DFT results

At the HSE06 ΔSCF on r2SCAN+rVV10 geometries level, a C atom (in C8H24N4O3Ta; bonded to 3 H and N; one of 7 alike) of the adsorbed product of the step O-Ta(NMe2)4* + O3 → O-Ta(NMe2)3(NMeCH2-OOOH)* (earlier: Ta(NMe2)5 binds at O-H and loses NMe2 as HNMe2) on OH-terminated α-cristobalite SiO₂(101) bearing 4.9 single Si–OH groups per square nanometer (adsorbed at a surface density of 0.61 × 10¹⁴ per cm²) (remark: not checked against measurements; the product may have lower forms) shows a core-level C 1s binding-energy shift (relative to C bonded to 3 H and N in gaseous Ta(NMe2)5) of 0.40 eV.